With Hartree-Fock, we obtain for γ-Ge3N4 (Fd-3m) (-2% uniaxial strain along [001]) a lowest optical phonon at the zone centre (negative if imaginary) of 157.7 cm⁻¹.